With r²SCAN+rVV10, we obtain for a single Cr adatom on Ag(111) a minimum adatom–Ag distance at the TS of the lowest-barrier hop of 2.66 angstrom, a z<sub>TS</sub> − z<sub>top</sub>(clean) for the lowest-barrier hop of 2.10 angstrom, a Bader charge at the transition state of the lowest-barrier hop of 0.47 e and an unsigned Hirshfeld spin moment of the adatom in the transition state for the easiest hop of 4.81 μ_B.